{"formula": "Li-doped ZnSe (10^17.3 cm⁻³) grown at 600 °C with an anion share of 1", "xc": "VASP (PBEsol)", "log₁₀(p/cm⁻³)": 17.22, "supersaturation Δμ [eV]": -0.759}